{"compound": "BaWTeO5F2", "space_group": "P21/c", "method": "r2SCAN", "electron effective mass m* [m_0]": 4.00}
{"compound": "monoclinic VSbF₅", "space_group": "C2/c", "method": "r²SCAN+U", "electron effective mass m* [m_0]": 2.60}
{"compound": "monoclinic K₂Ti₂S₅", "space_group": "C2/c", "method": "r2SCAN", "electron effective mass m* [m_0]": 1.70}
{"compound": "monoclinic NaLiScCl₅", "space_group": "C2/c", "method": "r²SCAN+rVV10", "electron effective mass m* [m_0]": 3.20}
{"compound": "monoclinic Cs₂AlBSe₄", "space_group": "C2", "method": "r²SCAN+rVV10", "electron effective mass m* [m_0]": 0.87}
{"compound": "monoclinic Bi(AsF₆)F₂", "space_group": "P2₁/m", "method": "r²SCAN+rVV10", "electron effective mass m* [m_0]": 1.00}
{"compound": "cubic Zn₃BeTe₄", "space_group": "P4̄3m", "method": "r²SCAN+rVV10", "electron effective mass m* [m_0]": 0.29}
{"compound": "Ba3SiO", "space_group": "Pnma", "method": "r²SCAN+rVV10", "electron effective mass m* [m_0]": 0.48}